Simulation summary

We ran PBEsol on the V$_5$MnRu$_6$(010) surface in Cmmm, orthorhombic (12.6 Å slab) (remark: not the ground state) and found that its DOS near E$_F$ (about ±0.2 eV) is 1.012 states/eV per atom, its spin polarisation in the vicinity of the Fermi level is 6.60 % and its largest atomic spin magnetic moment is 3.148 Bohr magnetons.
We ran LDA on the (100) surface of TiMo8 in C2/m (12.0 Å film) (remark: doubtful: it includes the strain energy of another functional's geometry) and found that its γ$_{surf}$ is 3.57 J m⁻².